First-principles data

Ba(NH3)2Br2 (space group R-3m, No. 166)
functional: r2SCAN + SOC
valence spin splitting: 0.00 meV
valence spin splitting coefficient α: 0.00 eV Å
conduction spin splitting: 0.00 meV
conduction spin splitting coefficient α: 0.00 eV Å

K3SnGe2Br9 (space group P-3m1, No. 164)
functional: r2SCAN + SOC
valence spin splitting: 0.00 meV
valence spin splitting coefficient α: 0.00 eV Å
conduction split off energy: 0.32 eV
conduction spin splitting: 0.00 meV
conduction spin splitting coefficient α: 0.00 eV Å